Within DFT-r2SCAN, oxygen vacancy in low-density amorphous InGaZnO4 (5.53 g/cm³) (sample #5, 168 atoms) (remark: a learned potential made the glass; not checked against measurements; corrected for the glass's own relaxation) is found to have a migration energy for long-range transport measured from the global-minimum site, charge state +2 of 1.35 eV.